| Crystal | System | Theory | Remark | Energy barrier with respect to the adsorbed state [eV] |
|---|---|---|---|---|
| TiN(111):NH (one NH in each N site of the next layer to grow) | reaction N-H* + MoO2Cl2 → N-MoOCl2(OH)*, 0.93 nm² cell | optB88-vdW//r2SCAN+rVV10 | r2SCAN+rVV10 missed its lab check on barriers; crowded by its periodic images; the adsorbed molecule is an ion | 0.82 |